tetragonal SrRh4Sn2 (P42/mnm); r²SCAN; color coordinate L* 81; a* 0.00; b* coordinate in CIELAB colour space -1; CIELAB chroma C* 1
monoclinic BiInS2 (C2/m); r²SCAN+rVV10; color coordinate L* 66; a* -1; b* coordinate in CIELAB colour space -2; CIELAB chroma C* 3
tetragonal SrAu2GaAl (P4/nmm); r²SCAN; color coordinate L* 89; a* 0.00; b* coordinate in CIELAB colour space 4; CIELAB chroma C* 4
tetragonal MgRu2Sb2 (I4/mmm); r²SCAN; color coordinate L* 73; a* 2; b* coordinate in CIELAB colour space 10; CIELAB chroma C* 10
tetragonal Lu3NiRh2 (P4/mmm); r²SCAN; color coordinate L* 74; a* 5; b* coordinate in CIELAB colour space 21; CIELAB chroma C* 21
rhombohedral Au2BiSb (R-3m); r²SCAN+rVV10; color coordinate L* 91; a* -2; b* coordinate in CIELAB colour space -3; CIELAB chroma C* 4
monoclinic Mg2Au6Sn (C2/m); r²SCAN; color coordinate L* 87; a* 0.00; b* coordinate in CIELAB colour space 3; CIELAB chroma C* 3
tetragonal Sr2Au4AlSn3 (P-4m2); r²SCAN; color coordinate L* 80; a* -3; b* coordinate in CIELAB colour space 6; CIELAB chroma C* 7
Sr2Pd4Bi3 (Cmce); r²SCAN; color coordinate L* 74; a* 5; b* coordinate in CIELAB colour space 3; CIELAB chroma C* 6
orthorhombic PdPt6Zn5 (Immm); r²SCAN; color coordinate L* 82; a* -2; b* coordinate in CIELAB colour space 4; CIELAB chroma C* 4
rhombohedral Nb2W3Mo2 (R-3m); r²SCAN; color coordinate L* 80; a* 2; b* coordinate in CIELAB colour space 2; CIELAB chroma C* 2
hexagonal CaFeAl9 (P63/mmc); r²SCAN; color coordinate L* 84; a* 0.00; b* coordinate in CIELAB colour space -3; CIELAB chroma C* 3